{"compound": "hydrogen-terminated silicon (100)-(2×1) with one hydrogen atom at each end of every dimer", "system": "band of the skeletal bend at Si bonded to C, two O and Si (the 2nd highest in wavenumber of 3 such; one mode per cell) at the reacting site after the step Si-H* + SiPh(OMe)3 → Si-SiPh(OMe)2* + MeOH, cell area 1.2 nm²", "method": "rev-vdW-DF2", "remark": "the product may have lower forms", "harmonic wavenumber [cm-1]": 421}
{"compound": "the reaction Ti(N(CH3)2)2Cl2* → Ti(N(CH3)2)Cl2* + N(CH3)2* on Si-terminated C54-TiSi2(111) precovered with 8.8 Cl per nm²", "system": "1.36 nm² cell", "method": "harmonic transition-state theory on RPBE//rev-vdW-DF2", "remark": "the surface itself rearranges; counts from the reactant's rearranged layer; the top may be too high, as its layer is in a higher form than the reactant's; the search may have missed a lower arrangement of the layer; may include a further rebuilding of the surface; DFT didn't follow the whole path; may be too fast, as any rise to the separated fragments isn't counted", "decadic logarithm of the reactive sticking coefficient at 300 °C in the absence of blocking by the layer": -71.0}
{"compound": "aqueous conversion of [Ti(C2H4NO2)(OH)(H2O)3]²⁺ (distorted octahedral, singlet, ligand bound by 1 O on N and 1 carbonyl O, protonated at amide N) to [Ti(C2H4NO2)(OH)(H2O)4]²⁺ (pentagonal bipyramidal, singlet, ligand bound by 1 O on N and 1 carbonyl O, protonated at amide N)", "system": "balanced by liquid water; ligand, in any protonation state: acetohydroxamate", "method": "LC-ωPBE-D3(BJ)/SMD//B3LYP-D4 with no outer waters", "remark": "not checked against measurements", "standard-state Gibbs free energy change (25 °C) [kJ mol⁻¹]": 13.3}
{"compound": "the aqueous equilibrium [Zr(OH)4(H2O)2] + C4H7NO4 ⇌ [Zr(C4H5NO4)(OH)2(H2O)2] + 2 H2O", "system": "ligand, in any protonation state: iminodiacetate", "method": "r²SCAN-D4/SMD//B3LYP-D4 with 12 explicit outer waters", "remark": "not checked against measurements, and ωB97M-V/SMD's mean absolute error on binding constants is 2.5 log units", "base-10 logarithm of the equilibrium constant at 25 °C": 9.1}
{"compound": "hydroxylated α-cristobalite SiO2(101) (single silanols, 4.9 OH/nm²)", "system": "band of the O-C stretch of CH3 bonded to O (mixed with the Hf-O stretch of O bonded to C and Hf; the highest in wavenumber of 3 such; one mode per cell) at the reacting site before the step O-Hf(OMe)3* + H2S → O-Hf(OMe)2(SH)* + MeOH (earlier: Hf(OMe)4 monomer binds at O-H and loses OMe as MeOH), cell area 1.6 nm²", "method": "GGA-PBEsol", "mean bond length ⟨r⟩ of the stretching bonds [Å]": 1.395}
{"compound": "hydroxylated monoclinic HfO2 (001) facet with 7.6 μ-OH groups per nm²", "system": "Hf atom (bonded to 3 N and 2 C, and to 2 O of the surface) of intact adsorbed HfCp(NMe2)3, adsorbed at a surface density of 0.95 × 10¹⁴ per cm²", "method": "r²SCAN on r²SCAN+rVV10 geometries", "remark": "partly dissociated, with a bond stretched by over 18%; at best metastable, as a reacted form is lower", "net Bader charge of the hafnium atom in the ground state [e]": 2.43, "net Bader charge of the core-ionized hafnium atom, core-hole charge included [e]": 2.41, "ΔN_Bader of the adsorbate (core-hole state minus ground state, overestimates charge transfer)": 0.23}
{"compound": "layered hexagonal phase of AlN containing strontium at 4.17% and titanium at 4.17% of the cation sites, constrained to stay flat", "system": "fully relaxed, single Al44Sr2Ti2N48 SQS", "method": "r²SCAN", "remark": "not checked against measurements", "relative energy (wurtzite phase = 0) [meV per formula unit]": 246.6}
{"compound": "elementary step BHOC(CH3)(CHC(CH3)(O))(ads) → acac(ads) + BH(ads) on the Rh(100) surface", "system": "acac: acetylacetonate", "method": "rev-vdW-DF2", "remark": "a lower path, on which other bonds change too, may exist; the barrier may be far too high, as the path may not begin at the reactant's lowest pose; further bonds break past the saddle", "B-O bond length in the transition state (breaking bond) [Å]": 2.03, "modulus of the imaginary harmonic frequency of the transition structure on a rigid slab [cm-1]": 262, "net Bader charge of the adsorbate at the transition state [e]": -0.35, "zero-point energy correction to the forward activation energy [eV]": -0.03}
{"compound": "In-Ga-Zn oxide (amorphous, 4:1:1 metal atomic ratio)", "system": "O atom (bonded to 2 In and 1 Ga; 3.35 Å from the defect) at an O vacancy holding one H (charge +1; as H on metal; the missing O was bonded to 3 In; nearest metals In at 2.1 Å, In at 2.2 Å, In at 2.2 Å, In at 3.0 Å and In at 3.5 Å)", "method": "r²SCAN", "remark": "such values missed their lab check; a learned potential made the glass", "C_Q (e²qQ/h) of ¹⁷O [MHz]": 5.83, "electric field gradient asymmetry parameter": 0.43}
{"compound": "In-Ga-Zn oxide (amorphous, 1:2:1 metal atomic ratio)", "system": "O atom (bonded to 1 In and 2 Ga; 3.58 Å from the defect) at interstitial H (charge +1; as a hydroxyl; nearest metals Ga at 2.4 Å, Ga at 2.5 Å, In at 2.6 Å, Ga at 2.7 Å and In at 3.0 Å)", "method": "r²SCAN", "remark": "not checked against measurements; a learned potential made the glass; without the cell's charged background, about 0.2 eV higher per unit of positive charge; with the core hole its sign may differ", "initial-state O 1s core-level binding energy shift relative to the O average in the defect-free film [eV]": 0.50, "O 1s BE shift (initial state only, same atom, defective minus pristine) [eV]": 0.16}
{"compound": "reaction Ta(NH3)Cp2* → Ta(NH2)Cp2* + H* on N-terminated ε-TaN(10-11)", "method": "harmonic transition-state theory on optB88-vdW//rev-vdW-DF2", "remark": "the same calculation in rev-vdW-DF2 missed its lab check on barriers", "log₁₀ of the forward rate constant k_f (s⁻¹) at 200 °C": 5.5, "log₁₀ of the forward rate constant k_f (s⁻¹) at 300 °C": 6.7, "log₁₀ of the forward rate constant k_f (s⁻¹) at 400 °C": 7.6, "300 °C reverse rate constant per site at unit coverages, log10(k/s⁻¹)": -6.2}
{"compound": "the first intermediate in the aqueous cleavage of the Si-N bond of SiF3-NHSiH3 (a cluster model of silicon nitride) by H3PO4", "system": "4 further explicit waters, etchant at 1 mol/L, associative path; at this point: adduct", "method": "ωB97M-V/SMD//B3LYP-D4", "Wiberg bond index of the Si–N bond to the leaving group": 0.81, "IAO atomic charge at the Si centre [e]": 1.97, "IAO-derived partial atomic charge on the N being displaced [e]": -1.20, "WBI(Si–O, new bond)": 0.46}